At the r2SCAN level, LiFeAl₂ (#123) shows a crystallographic density Dx of 3.60 g/cm^3, an E_compound − E_competing phases of 38 meV atom⁻¹, a cohesion energy of 3.54 eV/atom and a total DOS at the Fermi energy of 0.31 per eV per atom. According to PBEsol, LiZnGa (#156) has a crystallographic density Dx of 5.11 g/cm^3 and a total DOS at the Fermi energy of 0.33 per eV per atom. According to r2SCAN+rVV10, Zn2PI (I-42d) has a crystallographic density Dx of 4.75 g/cm^3, an E_compound − E_competing phases of -7 meV atom⁻¹ and a cohesion energy of 2.52 eV/atom. According to r2SCAN, AlTi2O5 (Cmcm) has a crystallographic density Dx of 3.88 g/cm^3, an E_compound − E_competing phases of 27 meV atom⁻¹, a cohesion energy of 6.65 eV/atom and a total DOS at the Fermi energy of 0.26 per eV per atom.